Computed values

optB88-vdW on rev-vdW-DF2 geometries predicts that an ordered monolayer of the sulfonic acid C18H38O3S (R-SO3H → RSO3* + H*, R = octadecyl, H* on a surface anion) on bare monoclinic HfO2(001) substrate (areal density 3.79 nm⁻², 1-molecule supercell) (remark: this kind of calculation missed its lab check; such changes were mostly too negative) has a change in work function on coating (the step in the vacuum level, with no band bending) of -1.28 eV. r2SCAN+rVV10//rev-vdW-DF2 predicts that cyclo[CCH(O)CH2CH2CHCH]* → cyclo[CCH(O)CH2CHCHCH]* + H* on Ru(10-11) (remark: the same calculation in rev-vdW-DF2 missed its lab check) has an activation barrier from the adsorbed reactant of 0.30 eV. HSE06-D3(BJ)//r2SCAN+rVV10 gives the reaction HfI2* + F* + SiI4(g) → HfI3* + SiFI3(g) at a top Hf atom (originally bonded to 6 F) on amorphous HfF4 (1.39 nm^2 surface supercell) (remark: not checked against measurements; a state may be metastable; one site of one small amorphous model) a reaction energy of the ligand's uptake of 0.04 eV. LAK on r2SCAN geometries gives an O atom (bonded to 2 In and 1 Ga at 1.83 to 2.17 Å) in amorphous In-Ga-Zn-O (In:Ga:Zn = 4:1:1) (defect-free quenched configuration #4) (remark: such values missed their lab check; a learned potential made the glass) a quadrupole coupling C_Q of ¹⁷O of 4.46 MHz. rev-vdW-DF2//r2SCAN+rVV10 predicts that MeOH adsorbed on amorphous SiO2 with 4.1 F per nm² (molecular adsorption, coverage 0.69 nm⁻²) (remark: not checked against measurements; one small patch, and a learned potential made the glass; the surface is metastable, as it has a lower form) has an adsorption energy (negative if bound) of -0.38 eV. r2SCAN+rVV10 predicts that the reaction H* + H* → H2(g) (recombinative desorption) at the two atoms of one dimer (Ge-H and Ge-H) on H-covered Si(001)-2×1, with its top two layers of Ge (periodic surface cell, 2.36 nm²) (remark: other bonds change too; the surface rearranged as it relaxed) has a H-H distance at the transition state (a bond that the reaction forms) of 1.06 Å, a Ge-H distance at the transition state (a bond that the reaction breaks, shorter of two) of 1.72 Å, a Ge-H distance at the transition state (a bond that the reaction breaks, longer of two) of 2.00 Å and a lower bound on the transition state's imaginary frequency of 1208 cm-1. a collision-limit estimate on PBE0-D3(BJ) predicts that the gas-phase reaction SiF3(OMe) → SiF2(OMe) + F (remark: not checked against measurements) has a log10 of an upper bound on the high-pressure rate constant in s⁻¹ (200 °C) of -54.4, a log10 of an upper bound on the high-pressure rate constant in s⁻¹ (300 °C) of -41.8 and a log10 of an upper bound on the high-pressure rate constant in s⁻¹ (400 °C) of -32.9. r2SCAN+rVV10//rev-vdW-DF2 predicts that Al(EtCp)(CH3)2 adsorbed on Al/Co-terminated CoAl(110) (remark: the same calculation in rev-vdW-DF2 missed its lab check on binding energies; some starts fell apart, so it may be short-lived; the slab's lower magnetic state isn't used) has a harmonic free energy of adsorption at 10 Pa (200 °C) of -1.53 eV, a harmonic free energy of adsorption at 10 Pa (300 °C) of -1.18 eV and a harmonic free energy of adsorption at 10 Pa (400 °C) of -0.84 eV.